Simulation summary

slawsonite (Al2O8Si2Sr) by r2SCAN + spin-orbit coupling => spin splitting ΔEVB 0.00 meV, valence-band spin-splitting strength αv 0.00 eV Å, spin-orbit-induced spin splitting in the conduction band 0.00 meV, coefficient α of the linear-in-k spin splitting in the conduction band 0.00 eV Å